DFT results

| Compound | Symmetry | Functional | Cell volume per atom [Å³/atom] |
|---|---|---|---|
| tetragonal Sr3Ti2SnO9 | #123 | PBEsol | 12.4 |
| TmPrFe2Si4 | Immm | PBE | 16.9 |